Computed values

Formula	Symmetry	System	Method	Remark	Isotropic hyperfine parameter a for ²⁷Al [MHz]	²⁷Al anisotropic hyperfine constant b (A∥ = a + 2b) [MHz]
corundum (aluminum oxide)	-	fluorine–hafnium complex (F(O)–Hf(Al)), charge +1, spin 1/2, about C1 symmetry, nucleus: Al with 6 O at 1.81 to 1.99 Å, 3.55 Å from the atom with the most spin	PBEsol on HSE06 geometries	the isotropic part lacks core polarization	28.9	1.36
wurtzite AlN	P63mc	Ca on Al's site next to Ti on Al's site, charge +1, spin 1/2, about C1 symmetry, nucleus: Al with 4 N at 1.86 to 1.94 Å, 1.94 Å from the atom with the most spin	HSE	the isotropic part lacks core polarization	-21.1	0.91